First-principles data

We ran GGA-PBEsol on the A-type step on the (111) surface of Co (No. 225) (non-reconstructed (112) vicinal slab, 1 ML step height, 5.7 Å terrace width) (remark: such dipoles came out smaller than the few measured ones) and found that its step-induced dipole moment μ per edge repeat (μ > 0 lowers the work function) is 0.209 D.
We ran LDA on rescaled PBEsol geometries on the step along [-111] on the (211) surface of W (Im-3m) (unreconstructed, one layer high, from the vicinal (734) surface with terraces 15.6 Å wide) (remark: rough, as it depends on the slab's thickness; such dipoles came out smaller than the few measured ones) and found that its step-induced dipole moment μ per edge repeat (μ > 0 lowers the work function) is -0.028 D.
We ran r²SCAN+rVV10 on rescaled PBEsol geometries on the open [112̄] step on the (111) surface of NiSi₂ (CaF2-type, no reconstruction, vicinal (375) with 9.5 Å wide terraces ending in a complete Si-Ni-Si trilayer, step one trilayer high, lowest-energy edge (PBEsol, mid-range μ), minimum edge CN = 5 on Si, +1 Si per period vs. bulk plus terraces) (remark: such dipoles came out smaller than the few measured ones) and found that its step-induced dipole moment μ per edge repeat (μ > 0 lowers the work function) is -0.274 D.
We ran RPBE on rescaled PBEsol geometries on the step along [1-12] on the (110) surface of Rh (Fm-3m) (unreconstructed, one layer high, from the vicinal (13 11 -1) surface with terraces 13.1 Å wide) (remark: rough, as it depends on the slab's thickness; such dipoles came out smaller than the few measured ones) and found that its step-induced dipole moment μ per edge repeat (μ > 0 lowers the work function) is -0.014 D.